According to HSEsol, TiRuAgAl in I-4m2 has a calculated electronic band gap of 0.00 eV.
At the hybrid DFT (HSE06) level, the (010) surface of BaAuSbTe3 in P21/m (4.4 Å film) shows a calculated electronic band gap of 1.41 eV.